Simulation summary

At the HSE06-D3(BJ)//r²SCAN+rVV10 level, tricarbonyl(cycloheptatriene)molybdenum adsorbed on a full inhibitor layer of bis(dimethylamino)dimethylsilane (bound by SiMe2(NMe2)2 + H* → SiC4H12N* + C2H7N; 2.1 per nm²), less one molecule per cell, on a-SiO2 with a surface OH coverage of 4.1 per nm² (supercell area of 1.45 nm²) (remark: not checked against measurements; one patch of a glass that a learned potential made; the reference layer relaxed to a lower form; the slab has a lower form) shows an adsorption energy of the intact molecule, negative when bound of -0.86 eV.
At the rev-vdW-DF2//r²SCAN+rVV10 level, RuO4 adsorbed on a full inhibitor layer of pyridine (bound by pyridine → C5H4N* + ½ H2; 4.7 per nm²) on bare Cu(111) (1.48 nm² cell) (remark: not checked against measurements; the inhibitors move aside, over an unknown barrier) shows an adsorption energy of the intact molecule, negative when bound of -1.63 eV.
At the optB88-vdW//r²SCAN+rVV10 level, MoCl5 adsorbed on a full inhibitor layer of hexanethiol (bound by HexSH → C6H13* + S* + ½ H2; 2.6 per nm²) on clean Mo(110) (supercell area of 1.54 nm²) (remark: not checked against measurements; the adsorbed precursor is ionized, so this holds only at about one per cell) shows an adsorption energy of the intact molecule, negative when bound of -1.90 eV.
At the optB88-vdW//r²SCAN+rVV10 level, (tert-butyl)phosphine adsorbed on a-Si3N4 with an areal density of 4.3 per nm² for NH2 and 4.3 per nm² for NH (supercell area of 1.16 nm²) (remark: not checked against measurements; one patch of a glass that a learned potential made; the slab has a lower form) shows an adsorption energy of the intact molecule, negative when bound of -0.63 eV.
At the r²SCAN+rVV10 level, WCl5 adsorbed on a full inhibitor layer of bis(dimethylamino)dimethylsilane (bound by SiMe2(NMe2)2 → SiC4H12N* + C2H6N*; 1.3 per nm²), less one molecule per cell, on clean W(110) (supercell area of 1.48 nm²) (remark: not checked against measurements) shows an adsorption energy of the intact molecule, negative when bound of -6.37 eV.
According to rev-vdW-DF2//r²SCAN+rVV10, aniline adsorbed on TiN(111), with a full layer of F in the places of the next N (0.93 nm² cell) (remark: not checked against measurements) has an adsorption energy of the intact molecule, negative when bound of -0.44 eV.
At the r²SCAN+rVV10 level, TiCl4 adsorbed on a full inhibitor layer of bis(dimethylamino)dimethylsilane (bound by SiMe2(NMe2)2 → SiC6H17N2* + ½ H2; 1.9 per nm²), less one molecule per cell, on bare Ru(0001) (1.57 nm² cell) (remark: not checked against measurements) shows an adsorption energy of the intact molecule, negative when bound of -3.52 eV.
At the r²SCAN+rVV10 level, H2 adsorbed on amorphous Al2O3 with 7.2 OH per nm², carrying the product of O-H* + Mo(NMe2)4 → O-Mo(NMe2)3* + HNMe2 (1.11 nm² cell) (remark: not checked against measurements; a structure isn't fully relaxed; its electronic state is in doubt; one patch of a glass that a learned potential made; the precursor's own reaction is doubtful; the slab has a lower form) shows an adsorption energy of the intact molecule, negative when bound of -0.07 eV.
At the r²SCAN+rVV10 level, (dimethylamino)trimethylsilane adsorbed on hydroxylated (-111) surface of monoclinic HfO2 with terminal and bridging OH coverages of 2.3 and 2.3 nm⁻², respectively (supercell area of 1.31 nm²) (remark: not checked against measurements) shows an adsorption energy of the intact molecule, negative when bound of -1.25 eV.